formula & symmetry & method & remark & largest local moment [μ_B] & net magnetization [T] & magnitude of the spin polarization at the Fermi level [%] \\
\hline
Ni-Pd-Tl compound NiPd₆Tl & P4/mmm & r2SCAN & the magnetic order is undecided & 1.21 & 0.21 & 34 \\